According to DFT-r2SCAN, Zn2SrF7 (space group Cmmm) has a nearest-neighbour bond length d(Zn–F) of 1.92 Å and a nearest-neighbour bond length d(Sr–F) of 2.56 Å.